DFT results

[DFT-HSE06] alpha-Al₂O₃ (#167), aluminum-site gallium next to aluminum-site lanthanum (GaAl–LaAl), charge +2, spin 1, about C1 symmetry, nucleus: O with 2 Al at 1.89 to 1.94 Å, 1 Ga at 1.94 Å, 1 O at 2.17 Å and 1 La at 2.23 Å, 2.17 Å from the atom with the most spin: ¹⁷O principal hyperfine coupling constant (smallest in magnitude) = -6.76 MHz, ¹⁷O principal hyperfine coupling constant (middle by magnitude) = -7.11 MHz, ¹⁷O HFC principal value Aii (greatest in magnitude) = -78.5 MHz, core contribution to the ¹⁷O Fermi contact term = 20.0 MHz
[DFT-HSE06] polar orthorhombic HfO₂ (#29), hafnium-site lanthanum next to hafnium-site magnesium (LaHf–MgHf), charge 0, spin 1/2, about C1 symmetry, nucleus: O with 2 Hf at 2.11 to 2.17 Å and 1 Mg at 2.46 Å, with the most spin (remark: the electron may be partly the host's own): ¹⁷O principal hyperfine coupling constant (smallest in magnitude) = 74.5 MHz, ¹⁷O principal hyperfine coupling constant (middle by magnitude) = 76.1 MHz, ¹⁷O HFC principal value Aii (greatest in magnitude) = -286 MHz, core contribution to the ¹⁷O Fermi contact term = 103 MHz
[DFT-HSE06] cubic Y₂O₃, yttrium-site zinc (ZnY), charge -2, spin 1/2, on the Y site with 6 O at a mean 2.28 Å, about C1 symmetry, nucleus: O with 1 Zn at 2.00 Å and 3 Y at 2.24 to 2.29 Å, 2.0 Å from the atom with the most spin (remark: this charge is never the stable one): ¹⁷O principal hyperfine coupling constant (smallest in magnitude) = -33.6 MHz, ¹⁷O principal hyperfine coupling constant (middle by magnitude) = -34.0 MHz, ¹⁷O HFC principal value Aii (greatest in magnitude) = -54.2 MHz, core contribution to the ¹⁷O Fermi contact term = 4.92 MHz
[DFT-HSE06] monoclinic ZrO₂, zirconium-site cadmium (CdZr), charge -1, spin 1/2, about C1 symmetry, nucleus: O with 3 Zr at 2.14 to 2.24 Å and 1 Cd at 2.34 Å, 2.68 Å from the atom with the most spin (remark: this charge is never the stable one): ¹⁷O principal hyperfine coupling constant (smallest in magnitude) = 0.48 MHz, ¹⁷O principal hyperfine coupling constant (middle by magnitude) = 0.97 MHz, ¹⁷O HFC principal value Aii (greatest in magnitude) = -15.9 MHz, core contribution to the ¹⁷O Fermi contact term = 4.59 MHz